rhombohedral PtNi3GeSi3 in R3, neutral silicon-site vacancy (V_Si), supercell size: 32 atoms, reference: pure elements / r²SCAN+SOC (remark: doubtful: it includes the strain energy of another functional's geometry) / E_f -1.38 eV
tetragonal SrPt4Ge2 in P42/mnm, neutral germanium-site vacancy (V_Ge), supercell size: 28 atoms, reference: pure elements / PBEsol / E_f 1.83 eV
monoclinic InGa2AlAs4 in C2/m, neutral arsenic on the gallium site (As_Ga), supercell size: 32 atoms, reference: pure elements / BEEF-vdW (remark: doubtful: it includes the strain energy of another functional's geometry) / E_f 0.56 eV
In4Ga3Te6Se in P-1, neutral Se interstitial, 28-atom cell, from the pure elements / r²SCAN / E_f 1.42 eV